Crystal; System; Theory; Remark; Result
4H-carborundum; substitutional Sc on the Si site next to a C self-interstitial; DFT-HSE06; "Sc_Si–C_i(+3) can rearrange into a lower defect; Sc_Si–C_i(+3) may not be converged; shallow levels aren't counted"; highest stable charge 3 e
zinc blende boron monoarsenide; migration of the Mo interstitial, charge state +1, unpaired electrons: 1; RPA+ on r²SCAN's orbitals; "If the spin changes on the way, to 3 unpaired electrons, the barrier in r2SCAN could be as low as 3.10 eV; If the spin changes on the way, to 3 unpaired electrons, the barrier in HSE06 could be as low as 3.05 eV; r2SCAN's own value at that k-point differs by 0.35 eV from that with the cell's usual sampling, so the defect's levels disperse or its state differs; this method missed its lab check"; migration barrier (in all three dimensions) 3.53 eV